First-principles data

[RPBE on r²SCAN+rVV10 geometries] isolated Hf atom on a suspended pristine GaS monolayer (remark: not checked against measurements; the highest hop lies on one face, not in the crossing; a lower state that displaces an atom of the sheet isn't counted): energy barrier for passing through the monolayer from its lowest-energy site = 1.74 eV
[PBEsol on HSE06 geometries] IGZO (P2/m, monoclinic), Pt atom occupying a Ga lattice site (Pt_Ga), Ga and Zn ordered in rows, charge +2, spin 1/2, about C1 symmetry, nucleus: O with 1 Pt at 1.91 Å, 1 Ga at 1.93 Å and 1 Zn at 2.11 Å, 1.91 Å from the atom with the most spin: Fermi contact hyperfine coupling a_iso of ¹⁷O = -24.7 MHz, axial component of the ¹⁷O hyperfine tensor, (A∥ − A_iso)/2 = -17.4 MHz, e²qQ/h for ¹⁷O = 9.25 MHz, net spin within the atom's Voronoi cell = 0.105 electrons